DFT results

NiCu3 (Pmmm), (110) surface, 6.2 Å film / r2SCAN meta-GGA / vacuum work function 4.9 eV
α-tin monoxide (P4/nmm), 2D sheet, 5-layer-thick film / DFT-LDA / cleaving energy 0.6 J m⁻²
MgAl3B8 (P6/mmm), C substituting for B (site 2 of 2), 12.5% C / DFT-LDA / near-Fermi-level density of states (DOS, window half-width ≈ 0.4 eV) 0.145 states/eV per atom
HfMoCN (P3m1), (11-20) surface, 4.5 Å film / DFT (PBE) / average nearest-neighbour interatomic distance 2.084 Å / slab thickness between the outermost nuclei 3.053 Å / smallest interatomic separation 2.022 Å
Li2GaAlO4 (C2/m), (010) surface, 4.3 Å film / DFT (PBE) / calculated minimum direct band gap 1.918 eV
Hf3Se5Te (R3) / DFT-LDA (remark: doubtful: it includes the strain energy of another functional's geometry) / formation energy per atom -1.3 eV per atom
Be4TeO7 (F-43m), neutral H interstitial, 48-atom cell / DFT (PBEsol) (remark: doubtful) / total magnetization of the cell 0.407 Bohr magnetons / highest spin moment of any atom 0.083 Bohr magnetons
ordered Cd0.5Zn0.5Se (P3m1) / PET-MAD-S 1.6 (machine-learned potential) / volume per atom 26 Å3/atom
YSc2N3 (C2/m), Cd substituting for Sc (site 1 of 3), 1 in 8 / DFT (PBE) / unit-cell parameter a 17.19 Å / cell length b 3.311 Å / lattice constant c 5.706 Å / average distance from the dopant site to its 6 nearest neighbors 2.450 Å / atomic volume change ΔΩ/Ω0 1.592 %
RuCoAl2(110) surface (P4/mmm), t_film = 8.2 Å / DFT (PBEsol) / surface formation energy 2.5 J m⁻²
PtPdGeSi (P21/m) / PET-MAD-S 1.6 (machine-learned potential) (remark: without LO-TO splitting) / highest Γ-point phonon frequency 350 1/cm
TiZrCN (R3m), hafnium replacing zirconium, on 1 of 7 sublattice sites / r2SCAN+rVV10 (remark: doubtful: it includes the strain energy of another functional's geometry) / energy of substitution -0.2 eV
HfTa3(010) surface (Cmmm), t_film = 4.7 Å / DFT (PBEsol) / near-Fermi-level density of states (DOS, window half-width ≈ 0.2 eV) 1.772 states/eV per atom
ordered SrHf0.5Zr0.5O3 (Pmna) / DFT (PBEsol) / unit-cell parameter a 5.778 Å / cell length b 8.118 Å / lattice constant c 5.798 Å / density ρ 6.606 g/cm^3 / average nearest-neighbour interatomic distance 2.158 Å / mean nearest-neighbour (NN) distance of zirconium for a coordination number of 6 2.086 Å
ordered Sc0.6In0.4N (R-3m) / r2SCAN meta-GGA / effective mass of electrons 0.65 mₑ
ordered Ba0.5Sr0.5, (010) surface slab, ~13 Å thick ({110} of the parent cubic lattice), outermost Ba replaced by La / DFT (PBEsol) / average nearest-neighbour interatomic distance 3.867 Å / out-of-plane distance between the outermost atoms 10.03 Å / distance from a substituent to the closest unsubstituted atom of the slab 3.736 Å
Fe3Co2NiSn6 (Cmmm) / MACE-MPA-0 (machine-learned potential) / arithmetic mean of the Voigt and Reuss shear moduli 60.15 GPa / Young's modulus E in the Hill approximation 153.8 GPa / highest Γ-point phonon frequency of the simulation cell 228.4 1/cm / formation energy referenced to the P6/mmm phases of FeCoSn2 and FeNiSn2 2.664 meV atom⁻¹
Y2Se3 (yttrium(III) selenide) (R-3m), 2D sheet, 1-layer / PBE+D3(BJ) / cleaving energy 0.3 J m⁻²
BiSc2N3 (Immm), (010) surface, 7.2 Å film / HSE06 hybrid DFT / electron affinity (EA) 2.8 eV
ordered In0.5Ga0.25Al0.25N (P3m1), neutral indium vacancy defect (site 1 of 2), cell size N_atoms = 32 / DFT-LDA / total magnetization of the cell 2.908 Bohr magnetons / highest spin moment of any atom 0.249 Bohr magnetons
ordered Ga0.5Al0.5As (R3m) / r2SCAN meta-GGA / unit-cell parameter a 4.012 Å / lattice constant c 39.28 Å
zinc-blende indium phosphide(110) surface, t_film = 16.9 Å / HSE06@PBE / calculated Eg 1.5 eV; vs experiment: bulk InP (zinc blende, F-43m): band gap 1.34 eV (300 K)
NiCuAl (F-43m) / EAM (force field) / volume per atom 16 Å3/atom
GeSiCSn (R3m), neutral silicon vacancy defect, biaxially strained by -2% in the (0001) plane (ordered-cell indices), supercell of 28 atoms / DFT (PBE) / largest displacement of a host atom 0.471 Å